{"compound": "La₂AlSi(100) surface", "space_group": "P2₁/m, no. 11", "system": "thickness t = 5.8 Å", "method": "DFT-r2SCAN", "density of states within about 0.2 eV of the Fermi level [states/eV per atom]": 1.268}
{"compound": "Ir₄Ni", "space_group": "R3̄m, no. 166", "method": "SCAN+rVV10", "density of states within about 0.2 eV of the Fermi level [states/eV per atom]": 1.047}
{"compound": "YRh₂As₂(100) surface", "space_group": "P4/nmm, no. 129", "system": "thickness t = 4.2 Å", "method": "r²SCAN+SOC", "density of states within about 0.2 eV of the Fermi level [states/eV per atom]": 0.761}
{"compound": "BaSrPtZn(112̄0) surface", "space_group": "R3m, no. 160", "system": "thickness t = 6.7 Å", "method": "rMS-RPBEl", "density of states within about 0.2 eV of the Fermi level [states/eV per atom]": 0.687}